Simulation summary

niobium mononitride (NbN) in P-6m2, Ge in an interstitial position
functional: DFT-r2SCAN
remark: not checked against measurements; it pushes an atom of N off its site
dissolution energy of Ge, referenced to bulk Ge: 9.66 eV

amorphous Ga-Zn-O with Ga:Zn = 5:1, O atom (neighbours Ga at 1.82 Å (which has 4 O), Ga at 1.94 Å (4 O), Ga at 1.94 Å (5 O); H at 2.29 Å; 2.29 Å from the defect) at an O vacancy with one H 2.2 Å away (charge -1; as H on metal; the missing O was bonded to 2 Ga and 1 Zn; the metals nearest to the vacant site are Ga at 1.4 Å, Ga at 1.6 Å, Zn at 2.4 Å, Ga at 2.7 Å and Zn at 3.1 Å)
functional: LAK ΔSCF on r²SCAN geometries
remark: not checked against measurements; a learned potential made the glass; metals trap two of the electrons; without the cell's charged background, about 0.2 eV higher per unit of positive charge
XPS chemical shift ΔEb of the O 1s level relative to its mean in the defect-free film: -0.71 eV

near-interface V_Ge in a SiO2/Si0.5Ge0.5(001) stack (Si0.5Ge0.5 strained to the Si lattice), 9.1 Å into Si0.5Ge0.5 from interface 2, local environment 2 Ge + 2 Si
functional: DFT-HSE06
remark: one site in one model
total spin moment in charge state -2: 0.00 μ_B
shortest Si-Si distance across the vacancy in charge state -2: 2.61 Å

amorphous indium gallium zinc oxide with an atomic ratio of In:Ga:Zn = 4:1:1, In atom (bonded to 6 O; 3.68 Å from the defect) at interstitial H (charge -1; as a hydroxyl; nearest metals In at 2.6 Å, In at 2.7 Å, In at 2.7 Å, In at 3.0 Å and In at 3.1 Å)
functional: HSE06 on r²SCAN geometries
remark: such values missed their lab check, which had only other elements; a learned potential made the glass; it may ionize in a larger cell; metals trap two of the electrons, and in HSE06 such forms are almost never as stable as charge +1
nuclear quadrupole interaction constant C_Q(¹¹⁵In): -79 MHz